Within AM05, CuSbS [Pmn21, orthorhombic] (remark: doubtful: it includes the strain energy of another functional's geometry) is found to have a heat of formation of -0.09 eV/atom.
Nb2O2IBr3 [P1, triclinic] was studied in rVV10, where its heat of formation equals -1.79 eV/atom.
Within HSE06 hybrid DFT, Pb2In2STe4 [P-3m1] (remark: doubtful: it includes the strain energy of another functional's geometry) is found to have a heat of formation of -0.40 eV/atom.
ordered MgS0.25Te0.75 [R3m, rhombohedral] was studied in GGA-PBEsol, where its heat of formation equals -0.93 eV/atom.
Within GAM, YCu3Ge [P4mm] is found to have a heat of formation of -0.11 eV/atom.
Hg2Be3S5 [R3m] was studied in GGA-PBEsol, where its heat of formation equals -0.61 eV/atom.
MgY2Te4 [R-3m, rhombohedral] was studied in r2SCAN+D3(BJ), where its heat of formation equals -1.45 eV/atom.
Within BLYP, MgCdTe2 [Pmn21] is found to have a heat of formation of -0.81 eV/atom.
Ca4AsSbO [I4mm] was studied in HSE06 hybrid DFT, where its heat of formation equals -1.78 eV/atom.
Within RPA@r2SCAN, VNb3 [Fm-3m, cubic] is found to have a heat of formation of 0.04 eV/atom.
Within GGA-PBEsol, ZrIn6 [Fm-3m] is found to have a heat of formation of -0.12 eV/atom.
Within GGA-PBEsol, MgNi2Ga [P63/mmc, hexagonal] is found to have a heat of formation of -0.31 eV/atom.